Calculated properties

Calculations on neutral V_In (13-fold site) in monoclinic Ag₄CuIn (Cm, #8) (36-atom simulation cell) with PBEsol yield a density of electronic states g(E) within roughly 0.4 eV on either side of the Fermi level of 0.289 states/eV per atom. With r2SCAN, we obtain for rock-salt PbSe (Fm-3m) a bulk modulus B of 52 GPa. In experiments on it, the bulk modulus is 54 GPa (clausthalite). Calculations on orthorhombic Ta₈Pt (Fmmm, #69) with v2-sregTM yield a density of electronic states g(E) within roughly 0.2 eV on either side of the Fermi level of 0.879 states/eV per atom. With HSE06, we obtain for tetragonal B₂NP (P4̄m2, #115) a cell length a of 2.890 Å and a lattice parameter c of 8.151 Å.